DFT results

With PBEsol on r2SCAN+rVV10 geometries, we obtain for a free-standing HfO2 slab (parent phase: monoclinic P21/c, orientation: (-111), cation layers: 6) (with 2 H2O taken up on each face, doped with 1 Al for Hf and 1 interstitial H per 44 Å² cell, dopants in the middle layers) (remark: not checked against measurements; sensitive to the arrangement of H) a magnitude of the change on doping in the vacuum-level step of 0.22 eV.

With r2SCAN+rVV10, we obtain for a free-standing (101) film of 6 cation layers cut from tetragonal (P42/nmc) ZrO2 (indexed on a 3.6 × 3.6 × 5.2 Å cell, with 2 H2O taken up on each face, doped with 1 Sr for Zr and 1 O vacancy per 45 Å² cell, dopants in the middle layers) (remark: not checked against measurements; includes a rearrangement of a face; sensitive to the arrangement of H) a magnitude of the change on doping in the vacuum-level step of 0.13 eV.

Calculations on a free-standing (101) film of 6 cation layers cut from tetragonal (P42/nmc) ZrO2 (indexed on a 3.6 × 3.6 × 5.2 Å cell, with 2 H2O taken up on each face, doped with 1 Ti for Zr per 45 Å² cell, dopants in the middle layers) with r2SCAN on r2SCAN+rVV10 geometries (remark: not checked against measurements; sensitive to the arrangement of H) yield a magnitude of the change on doping in the vacuum-level step of 0.02 eV.